Simulation summary

We ran PBEsol ΔSCF on r²SCAN+rVV10 geometries on an O atom (in HO2; bonded to O, and to 2 Zn of the surface) of the adsorbed product of the step OH* + H2O2 → OOH* + H2O on hydroxylated (0001) surface of wurtzite ZnO with 5.6 bridging OH groups per nm² (surface coverage 0.92 nm⁻²) (remark: the slab has an unscreened polarization field; the slab's own field lowers the top's lines by roughly 0.2 eV against the substrate's; the product may have lower forms; less sure, as electrons probably drifted into a level that the hole pulls down) and found that its core-level O 1s binding energy (from the vacuum level of the adsorbate-free surface, calibrated to one measured line) is 534.83 eV and its core-level O 1s binding-energy shift (relative to the substrate's own line) is 1.31 eV. We ran PBEsol ΔSCF on r²SCAN+rVV10 geometries on an O atom (bonded to C, and to Al of the surface; O-C 1.30 Å, O-surface Al 1.90 Å) of intact adsorbed CoCp(CO)2 on bare, unpassivated (10-10) AlN (surface coverage 1.08 nm⁻²) (remark: its lab check passed, but had no case like this) and found that its core-level O 1s binding energy (from the vacuum level of the adsorbate-free surface, calibrated to one measured line) is 537.14 eV. We ran PBEsol ΔSCF on r²SCAN+rVV10 geometries on a surface O atom (bonded to 2 Ti, and to Si of the adsorbate; 0.1 Å above the adsorbate-free surface's top heavy atom) beside reacted SiMe3Cl (split into C3H9Si (on O) and Cl (on Ti)) on bare rutile TiO2(110) (coverage 0.87 per nm²) (remark: its lab check passed, but had no case like this; other products may be lower) and found that its core-level O 1s binding energy (from the vacuum level of the adsorbate-free surface, calibrated to one measured line) is 536.45 eV and its core-level O 1s binding-energy shift (relative to the substrate's own line) is 0.34 eV. When a surface O atom (bonded to H and Si, and to In of the adsorbate; donating an H bond to O; 0.2 Å below the adsorbate-free surface's top heavy atom) beside intact adsorbed InCl3 on OH-terminated α-quartz SiO2(0001) with 9.7 OH nm⁻² as geminal silanols (surface coverage 0.70 nm⁻²) is calculated with r²SCAN ΔSCF on r²SCAN+rVV10 geometries (remark: its lab check passed, but had no case like this), the core-level O 1s binding energy (from the vacuum level of the adsorbate-free surface, calibrated to one measured line) is 538.79 eV, the core-level O 1s binding-energy shift (relative to the substrate's own line) is 0.79 eV, the initial-state part of the O 1s shift (relative to the substrate's own line) is 0.88 eV and the final-state (screening) part of the O 1s shift (relative to the substrate's own line) is -0.09 eV. We ran r²SCAN ΔSCF on r²SCAN+rVV10 geometries on an O atom (bonded to O, and to Hf of the surface; accepting an H bond from N) of intact adsorbed O3 on HfO2(001) (monoclinic, aminated, 3.8 bridging NH2 + 3.8 bridging OH per nm²) (surface coverage 0.95 nm⁻²) (remark: its lab check passed, but had no case like this; the surface is metastable, as it has a lower form; at best metastable, as a reacted form is lower; a bond of the surface opens) and found that its core-level O 1s binding energy (from the vacuum level of the adsorbate-free surface, calibrated to one measured line) is 535.81 eV, its core-level O 1s binding-energy shift (relative to the substrate's own line) is 1.10 eV, its initial-state part of the O 1s shift (relative to the substrate's own line) is 0.48 eV and its final-state (screening) part of the O 1s shift (relative to the substrate's own line) is 0.62 eV. We ran LAK ΔSCF on r²SCAN geometries on an O atom (bonded to 2 Hf at 2.06 to 2.33 Å and 3 Ti at 2.22 to 2.36 Å; 1.4 Å outside the electrode's outer plane) in a stack of amorphous HfO2 layer between (111)-oriented TiN electrodes with an additional 5.2 oxygen atoms per square nanometre (remark: atoms' shifts narrowly missed their lab check; one small model of the interface; the stack has a lower, rebuilt form; the oxide's binding energies are probably too high) and found that its core-level O 1s binding energy (from the Fermi level, calibrated to one measured line) is 532.01 eV. When a surface O atom (bonded to H and 3 Al; donating an H bond to S; 0.1 Å above the adsorbate-free surface's top heavy atom) beside reacted EtSH (split into C2H5S (on Al) and H (on O)) on bare α-Al2O3(1-102) (coverage 0.82 per nm²) is calculated with r²SCAN ΔSCF on r²SCAN+rVV10 geometries (remark: its lab check passed, but had no case like this; other products may be lower), the core-level O 1s binding energy (from the vacuum level of the adsorbate-free surface, calibrated to one measured line) is 537.38 eV, the core-level O 1s binding-energy shift (relative to the substrate's own line) is 1.36 eV, the initial-state part of the O 1s shift (relative to the substrate's own line) is 1.17 eV and the final-state (screening) part of the O 1s shift (relative to the substrate's own line) is 0.19 eV. We ran r²SCAN ΔSCF on r²SCAN+rVV10 geometries on a surface O atom (bonded to H and Si, and to Zr of the adsorbate; 0.1 Å below the adsorbate-free surface's top heavy atom; one of 2 alike) beside reacted ZrCl4 (split into Cl3Zr (on O) and Cl (with no bond to the surface)) on silicon (111) surface with one OH bonded to every outermost atom (surface coverage 0.87 nm⁻²) (remark: its lab check passed, but had no case like this; an idealized termination; other products may be lower) and found that its core-level O 1s binding energy (from the vacuum level of the adsorbate-free surface, calibrated to one measured line) is 537.35 eV. We ran r²SCAN ΔSCF on r²SCAN+rVV10 geometries on a surface O atom (bonded to H and Si, and to Hf of the adsorbate; donating an H bond to O; 0.2 Å above the adsorbate-free surface's top heavy atom) beside intact adsorbed Hf(NMe2)4 on (100) surface of Si0.5Ge0.5 with each dimer capped by OH at silicon and H at germanium, the groups alternating sides along the row (surface coverage 0.82 nm⁻²) (remark: its lab check passed, but had no case like this; one random arrangement of the alloy; at best metastable, as a reacted form is lower) and found that its core-level O 1s binding energy (from the vacuum level of the adsorbate-free surface, calibrated to one measured line) is 536.37 eV. When an O atom (in C6H5CoO; bonded to C) of the adsorbed product of the step CoCp(CO)2 → Co(C5H5)(CO)* + CO* on pristine Cu(110) (surface coverage 0.93 nm⁻²) is calculated with PBEsol ΔSCF on r²SCAN+rVV10 geometries (remark: its lab check passed, but had no case like this; the product may have lower forms), the core-level O 1s binding energy (from the Fermi level, calibrated to one measured line) is 531.29 eV. When a surface O atom (bonded to 2 La, and to Zr of the adsorbate; 0.2 Å below the adsorbate-free surface's top heavy atom) beside the adsorbed product of the step O-H* + Zr(NEtMe)4 → O-Zr(NEtMe)3* + HNEtMe on La2O3(0001) (hexagonal, hydroxylated, 10.0 OH/nm²) (surface coverage 0.83 nm⁻²) is calculated with r²SCAN ΔSCF on r²SCAN+rVV10 geometries (remark: its lab check passed, but had no case like this; one of several forms of this termination; the surface is metastable, as it has a lower form; the product may have lower forms; a little less sure, as it converged slowly), the core-level O 1s binding energy (from the vacuum level of the adsorbate-free surface, calibrated to one measured line) is 532.72 eV.